First-principles data

hybrid DFT (HSE06) run on ordered Cd0.5Hg0.5S0.5Se0.5 (P3m1), (11-20) slab, 4.2 Å film finished: theoretical bandgap energy = 2.7 eV